Simulation summary

formula; symmetry; system; theory; remark; result; measured
amorphous In-Ga-Zn oxide (In:Ga:Zn = 2:1:1); -; "In atom (bonded to 5 O; 3.66 Å from the defect) at interstitial H (charge +1; as a hydroxyl; nearest metals Zn at 2.6 Å, In at 2.6 Å, In at 2.6 Å, Zn at 3.0 Å and Ga at 3.0 Å)"; r2SCAN; "such values missed their lab check, which had only other elements; a learned potential made the glass"; "quadrupole coupling C_Q of ¹¹⁵In 160 MHz; field-gradient asymmetry η 0.75"; -
Si-doped m-Hf0.5Zr0.5O2 (space group P21/c), 3.12 cat.% Si, with uncompensated O vacancies at 1.56% of O sites; -; stress-free, one quasi-random Zr16Hf15SiO63 cell; r²SCAN+rVV10; not checked against measurements; energy relative to the polar Pca21 phase -24.9 meV per formula unit; -
gas-phase DI process e⁻ + Ti(SiCl3)Cl3 → 2e⁻ + TiCl3⁺ + SiCl3; -; -; ωB97M-V//ωB97X-D3(BJ); not checked against measurements; thermochemical threshold energy at 0 K 10.83 eV; -
hydroxylated monoclinic ZrO2(-111), with 4.5 bridging OH per nm²; -; inhibitor layer of bis(dimethylamino)dimethylsilane (bound by SiMe2(NMe2)2 + H* → SiC4H12N* + C2H7N), 1.33 nm² cell; optB88-vdW//r²SCAN+rVV10; r2SCAN+rVV10 missed its lab check on layers' densities and losses; "reaction energy per added molecule (from 0 to 0.8 per nm²) -1.58 eV; reaction energy per added molecule (from 0.8 to 1.5 per nm²) -1.74 eV; reaction energy per added molecule (from 1.5 to 2.3 per nm²) -1.59 eV; reaction energy per added molecule (from 2.3 to 3 per nm²) 0.43 eV"; -
AlN(10-10) slab with a single H adsorbed on every top-layer N and a single NH2 on every top-layer Al; -; "band of the rock of NH2 bonded to Al (mixed with the wag of NH2 bonded to Al; the lower in wavenumber of 2 such; 4 modes per cell) at the reacting site after the step N-H* + HfCl4 → N-HfCl3* + HCl, 0.9 nm² cell"; r²SCAN+rVV10; "noisy force constants; the product may have lower forms; less sure, as it couples to atoms that were held"; "harmonic wavenumber of the band's lowest mode 659 cm-1; harmonic wavenumber of the band's highest mode 706 cm-1"; -
pristine W(110); -; "reaction Hf(NMe2)4 → C8H23HfN4* + H* (by C-H scission; Hf(NMe2)4 = tetrakis(dimethylamido)hafnium) at a full inhibitor layer of ethanol (bound by EtOH → C2H5O* + ½ H2; 6.7 per nm²), less one molecule per cell,, 1.48 nm² cell, gas at 10 Pa"; transition-state theory on rev-vdW-DF2//r²SCAN+rVV10; "not checked against measurements; assumes that the H is carried off; its electronic state is in doubt; the reference layer relaxed to a lower form; with estimated vibrations"; "log10 of the net rate per site in s⁻¹, ignoring competing reactions (150 °C) -16.1; log10 of the net rate per site in s⁻¹, ignoring competing reactions (250 °C) -14.4; log10 of the net rate per site in s⁻¹, ignoring competing reactions (350 °C) -13.1"; -
clean Si(001)-2×1, with its top layer of As; -; reaction GaCH3(g) → GaCH3* (adsorption of a growth species), 2.36 nm² cell; RPBE//r²SCAN+rVV10; "not checked against measurements; a bond of the slab itself opens"; adsorption energy (negative if bound) -1.33 eV; -
gaseous BCl2(NH2); -; name: aminodichloroborane; CCSD(T)//ωB97X-D3(BJ); "not checked against measurements; the ion is at best metastable; a dipole-bound anion wouldn't show in this basis"; adiabatic electron affinity -0.65 eV; -
hexagonal Mg; P6_3/mmc, No. 194; 1/3[2-1-10](0001) slip; RPBE on r²SCAN geometries; not checked against measurements; unstable stacking fault energy (also relaxed sideways) 88.4 mJ/m²; -
aqueous cleavage of the Ge-Si bond of Ge(OSiH3)2(SiH3)-SiH3 (a cluster model of SiGe under its native oxide) by F⁻; -; 3 further explicit waters, etchant at 1 mol/L, associative path; ωB97M-V/SMD//B3LYP-D4; "this method missed its lab check; B3LYP-D4 and ωB97M-V disagree, so the saddle may be misplaced; ωB97M-V's barriers for Ge and SiGe are far above those from measured etch rates"; "Gibbs energy barrier at 25 °C (largest rise from the reactants or any minimum reached first) 130.3 kJ/mol; log10 of the Eyring rate per bond in s⁻¹ (25 °C, 1 mol/L of etchant) -10.0; log10 of the second-order Eyring rate constant per bond in L mol⁻¹ s⁻¹ (25 °C, dilute limit) -10.0"; -
tetragonal TaP; I4_1md, No. 109; freestanding 1.71-nm-thick (001)-oriented thin film, 12 atomic layers, unlike faces with the top one Ta-terminated; r2SCAN; "magnetic here, unlike the bulk, perhaps spuriously; functionals differ widely on its moments"; density of states at the Fermi level 0.345 states/(eV atom); -
amorphous Ta2O5 with 4.7 OH nm⁻² after the reaction O-H* + MoF6 → O-MoF5* + HF; -; reaction MoF5* + H2 → MoHF4* + HF, 1.27 nm² cell; ωB97M-V//r²SCAN+rVV10; "not checked against measurements; one patch of a glass that a learned potential made; the gaseous product is hardly bound there; the precursor's own reaction is doubtful; the slab has a lower form"; reaction energy (from the separated reactants to the adsorbed products) 1.00 eV; -
hexagonal La2O3; P-3m1, No. 164; oxygen divacancy, charge +1, spin 1/2, on the O site with 6 La at a mean 2.73 Å and the O site with 4 La at a mean 2.39 Å, about Cs symmetry, nucleus: O with 6 La at 2.55 to 2.80 Å, 6.18 Å from the atom with the most spin, mean of 2 alike; DD-PBE0 on HSE06 geometries; -; "isotropic ¹⁷O hyperfine coupling a -4.76 MHz; axial ¹⁷O hyperfine coupling b (A∥ = a + 2b) -0.71 MHz; quadrupole coupling eQVzz/h of ¹⁷O 0.43 MHz; net spin on the atom (in its Voronoi cell) 0.006 electrons"; -
cyclo[C(CH2CH3)CH2CH2CH2CH2]* → cyclo[C(CH2CH3)CH2CH2CH2CH]* + H* on Ru(10-11); -; -; harmonic transition-state theory on RPBE//rev-vdW-DF2; -; "log10 of the forward rate constant in s⁻¹ (200 °C) 12.4; log10 of the forward rate constant in s⁻¹ (300 °C) 12.5; log10 of the forward rate constant in s⁻¹ (400 °C) 12.5; log10 of the backward rate constant in s⁻¹ (300 °C, per site at unit coverages) 7.6"; -
Si on In's site near the interface of amorphous HfO2 on amorphous In2O3; -; 3.1 Å into the amorphous In2O3 from interface 1; HISS; "one site in one model; a metastable level in HSE06; includes a wider rearrangement of the stack; the same calculation in HSE06 missed its lab check"; transition level above valence band of amorphous In2O3 (+2/+1) 1.18 eV; -
cubic CoAl; Pm-3m, No. 221; freestanding [110]-oriented nanowire, 1.31 nm in diameter,, 48 atoms per repeat, as Al24Co24; PBEsol; not checked against measurements; "excess energy over the bulk crystal (0 K) 0.628 eV/atom; excess energy per nominal surface area (0 K) 2.94 J/m²"; -
Cl adsorption on bare α-MoO3(010); -; coverage 0.77 per nm²; HSE06-D3//r²SCAN+rVV10; not checked against measurements; "adsorption energy (negative if bound) -0.14 eV; adsorption energy (against half a free Cl2 molecule) 1.17 eV"; -
Pca2₁ ZrO2 with 3.12% Zn on cation sites, compensated by vacancies on 1.56% of O sites; -; (111) film at 0% biaxial strain, one quasi-random Zr31ZnO63 cell; r²SCAN+rVV10; -; "effective coordination number of Zn 5.0; mean bond length of Zn 2.084 Å; effective coordination number of Zr 6.7; mean bond length of Zr 2.143 Å; effective coordination number of O 3.4; mean bond length of O 2.141 Å"; -
bare amorphous InGaZnO4; -; recoil ejection of O from the surface, kick along the outward normal to the O atom, which has 1 O-In and 1 O-Ga bonds to the surface and is outermost, 1.16 nm² cell at 0 K; r²SCAN+rVV10 on r²SCAN geometries; "not checked against measurements; a learned potential made the glass"; frozen-atom removal energy (to take neutral O far away with every atom frozen) 5.62 eV; -
wurtzite GaN; -; defect pair of Sn at the Ga position and a N vacancy, net spin 1 μB at charge +1 and 0 μB at charge 0; DD-r²SCAN; "a lower electronic state was found; such barriers missed their lab check, and real ones can be far lower"; "Marcus capture barrier (electron capture at charge +1) 0.00 eV; classical capture barrier from the configuration-coordinate curves (hole capture at charge 0) 2.07 eV; Marcus capture barrier (hole capture at charge 0) 1.46 eV"; -
periclase (MgO); -; -; DD-PBE0 on r²SCAN+rVV10 geometries; -; theoretical band gap 8.11 eV; band gap = 7.6 eV
a shorted capacitor of wurtzite Al0.67Sc0.33N (0001) between Al(111) electrodes; -; 8 cation planes thick, ordered alloy with zigzag chains of the rarer cation, fcc Al strained to fit the film, abrupt single-domain model, with 1/3 N removed for each outermost cation at its top interface, polarized toward the top interface; PBEsol on r²SCAN+rVV10 geometries; "not checked against measurements; an electrode reconstructed; an electrode reconstructed in the reference capacitor"; shift of the top interface's electron barrier from the stoichiometric interface's -0.56 eV; -
interstitial H near the monoclinic HfO2(001)/amorphous SiO2 interface; -; 3.4 Å into the amorphous SiO2 from interface 2, bonded to 1 O at charge +1, bonded to 1 Si at charge -1, Fermi level at the VBM of monoclinic HfO2, against H2 molecules; HISS; "one site in one model; not checked against measurements"; "formation energy (charge 0) 2.44 eV; formation energy (charge -1) 5.74 eV"; -
wurtzite GaN with La on 16.7% of the cation sites; -; stress-free, one quasi-random Ga40La8N48 cell, lowest unconstrained path found for polarization reversal in 48 formula units; PBEsol; not checked against measurements; switching barrier 62.9 meV per formula unit; -